Simulation summary

At the r2SCAN meta-GGA level, Ru (space group Fm-3m) (pulled along [111] under a steady isostatic pressure of 4 GPa, otherwise free to deform, stress and strain zeroed after pressurization) (remark: past the first instability in r2SCAN) shows a d(Ru–Ru) (most elongated Ru–Ru bond, tensile strain ε = 5%) of 2.748 angstrom, a d(Ru–Ru) (most elongated Ru–Ru bond, tensile strain ε = 7.5%) of 2.791 angstrom, a d(Ru–Ru) (most elongated Ru–Ru bond, tensile strain ε = 10%) of 2.834 angstrom, a d(Ru–Ru) (most elongated Ru–Ru bond, tensile strain ε = 12.5%) of 2.878 angstrom, a d(Ru–Ru) (most elongated Ru–Ru bond, tensile strain ε = 15%) of 2.922 angstrom and a d(Ru–Ru) (most elongated Ru–Ru bond, tensile strain ε = 17.5%) of 2.966 angstrom.